Calculated properties

Q: What does r2SCAN meta-GGA give for Ru9 V2 W1 (R3m)?
A: The incompressibility is 302 GPa.

Task: estimate the r2SCAN meta-GGA result for As2 Mg1 Pb1 Zn1 (P3m1).
Answer: energy separation ΔE to the next valence band 0.76 eV

Task: estimate the r2SCAN+rVV10 result for Ca1 Cl8 Pb1 Sn2 (P-1).
Answer: electron effective mass along a direction 21° from [1−10] 0.86 m₀, electron effective mass at 18° from the c axis 1.2 m₀ and electron effective mass along a direction 19° from [110] 2.1 m₀

Task: estimate the r2SCAN meta-GGA result for Zr6Sb2N (C2/m).
Answer: average atomic basin volume of zirconium from Bader analysis 18.5 Å³, average atomic basin volume of antimony from Bader analysis 29.8 Å³ and average atomic basin volume of nitrogen from Bader analysis 12.8 Å³